Calculated properties

Crystal; Space group; System; Functional; Remark; Result
In8PAs6Sb; Cm; -; HSE; -; calculated gap between filled and empty levels 0.159 eV
strontium titanium oxide Sr3Ti2O6; I4/mmm; (101) face, 11.5 Å slab; HSE; -; calculated band gap 0.00 eV
SrRh2SiAs(100) surface; I4mm; 8.2 Å slab; r2SCAN+D3(BJ); -; density of states within about 0.2 eV of the Fermi level 0.538 states/eV per atom
nickel copper selenide Ni4CuSe8; F-43m; (001) face, 9.9 Å slab; r²SCAN; -; work function 5.35 eV
MnCo3Al4 intermetallic; P4/mmm; neutral vacancy on the aluminum sublattice (VAl) (14-fold site), vs. pure elements, 32 atoms/cell; GGA-PBEsol; -; formation energy 3.22 eV
Zr6N5; C2/m; (110) surface, 13.9 Å film; GGA-PBEsol; -; surface energy 2.44 J/m²
lithium barium calcium phosphide Li2BaCaP2; P-3m1; (11-20) face, 4.4 Å slab; SCAN+rVV10; -; electron affinity 2.19 eV
Mn6Ge2P; P-62m; substitutional gallium impurity at the germanium site (GaGe), 1 of 6 replaced; GGA-PBEsol; -; "density of states within about 0.4 eV of the Fermi level 0.848 states/eV per atom; spin polarisation near the Fermi level 47.47 %; net spin moment of the cell 26.58 μB; largest spin moment on one atom 2.722 μB"
VSi2O6; C2/c; (001) surface, 10.0 Å film; HSE; doubtful: the run may have ended in a false, metastable or unconverged electronic or spin state; "density of states within about 0.2 eV of the Fermi level 0.142 states/eV per atom; spin polarisation near the Fermi level 100 %"
ordered Hf0.25Ti1.75N; Imm2; -; HSE; -; calculated band gap 0.00 eV
zirconium titanium vanadium germanide Zr3TiVGe3; P-31m; -; HSE; -; density of states within about 0.4 eV of the Fermi level 0.368 states/eV per atom
L13 Pt3Cu; -; neutral vacancy on the platinum sublattice (VPt) (next to 4 Cu and 8 Pt), simulation box of 32 atoms; HSEsol; -; density of states within about 0.4 eV of the Fermi level 0.620 states/eV per atom
InGa5Se5S; Cm; neutral selenium self-interstitial (Se_i), simulation box of 36 atoms; PBEsol+D3(BJ); -; "calculated widest gap near the Fermi level 0.870 eV; calculated gap between filled and empty levels 0.870 eV"
yttrium silver hafnium sulfide YAgHfS4; Imma; neutral antisite silver on the yttrium sublattice (AgY), simulation box of 28 atoms; r²SCAN; -; "mean outward shift of the defect site's first shell of neighbours -0.076 Å; largest shift of a host atom 0.193 Å"
TaNi6Ga intermetallic; P4/mmm; -; LDA; -; density of states within about 0.4 eV of the Fermi level 0.420 states/eV per atom
CdHgSSe(100) surface; Pmn2_1; 4.2 Å slab; GGA-PBEsol; -; surface energy 0.22 J/m²
LuPtSn intermetallic; P31m; neutral vacancy on the lutetium sublattice (VLu), vs. pure elements, 27 atoms/cell; optB88-vdW; doubtful: it includes the strain energy of another functional's geometry; formation energy 2.92 eV
ZrMnCu4 intermetallic; F-43m; -; r²SCAN; -; volume 13.8 Å³ per atom
barium palladium oxide BaPdO3; P6_3mc; -; mBEEF; doubtful: it includes the strain energy of another functional's geometry; formation energy -1.78 eV per atom
La2Fe3 intermetallic; P-3m1; (10-10) face, 10.5 Å slab; GGA-PBEsol; -; "mean distance to the nearest neighbour 2.377 Å; distance between the film's outermost nuclei 9.345 Å; shortest distance between two atoms 2.277 Å"
chalcopyrite cadmium tin arsenide; I-42d; substitutional tellurium impurity at the arsenic site (TeAs), 1 of 20 replaced; GGA-PBEsol; doubtful; substitution energy 0.03 eV
MnFeAl12 intermetallic; Amm2; neutral hydrogen interstitial defect (H_i), simulation box of 28 atoms; GGA-PBEsol; -; density of states within about 0.4 eV of the Fermi level 0.314 states/eV per atom
iron(II) sulfate; Pmn2_1; neutral vacancy on the oxygen sublattice (VO) (site 1 of 3), simulation box of 24 atoms; HSE; not the ground state; "mean outward shift of the defect site's first shell of neighbours -0.140 Å; largest shift of a host atom 0.245 Å"
CoAgAl2; I-4m2; (100) surface, 5.5 Å film; EAM (force field); -; surface energy 1.20 J/m²